Simulation summary

Compound; Space group; System; experiment; Theory; Remark; Result
Ti2Rh; No. 139; -; a = 3.078, c = 9.882 Å (MoSi2 type); RPBE; -; "lattice constant a 3.091 Å; lattice constant c 9.9307 Å"
ZB AlN containing 16.7% magnesium and 16.7% zirconium (cation basis); -; fully relaxed Al32Mg8Zr8N48 supercell, one special quasi-random structure; -; r²SCAN; not checked against measurements; lattice constant a 4.528 Å
Sc-doped layered hexagonal AlN (37.5% of cation sites, layers held flat); -; fully relaxed Al30Sc18N48 supercell, one special quasi-random structure; -; LDA; -; "lattice constant a 3.426 Å; lattice constant c 4.238 Å"
w-AlN:Ga with Ga at 16.7% of cation sites; -; fully relaxed Al40Ga8N48 supercell, one special quasi-random structure; -; PBEsol; -; "lattice constant a 3.123 Å; lattice constant c 5.024 Å"
wurtzite-type AlN substituted with zinc on 6.25% of the cation sites and compensating nitrogen vacancies on 2.08% of the nitrogen sites; -; fully relaxed Al45Zn3N47 supercell, one special quasi-random structure; -; PBEsol; not checked against measurements; "lattice constant a 3.130 Å; lattice constant c 5.003 Å"
magnesium-doped ZnO, rocksalt phase, doping level 4.17% of cation sites; -; fully relaxed Zn46Mg2O48 supercell, one special quasi-random structure; -; LDA; not checked against measurements; lattice constant a 4.210 Å
wurtzite-structure AlN containing 8.33 at.% boron and 8.33 at.% yttrium relative to total cations; -; fully relaxed Al40B4Y4N48 supercell, one special quasi-random structure; -; r2SCAN+rVV10; not checked against measurements; "lattice constant a 3.138 Å; lattice constant c 4.949 Å"
Al-doped rutile TiO2 with 2 Al replacing Ti and 1 O vacancy per 16 formula units; -; lowest arrangement found, (100) film at -2% biaxial strain, space group Cm, the ideal rutile cell's axes; -; r2SCAN+rVV10; "not checked against measurements; the rutile cell can't hold a distortion that may lower it"; "lattice constant a 4.680 Å; lattice constant b 4.477 Å; lattice constant c 2.882 Å; volume per formula unit 30.19 Å³; largest deviation of a cell angle from 90° 1.1 degrees"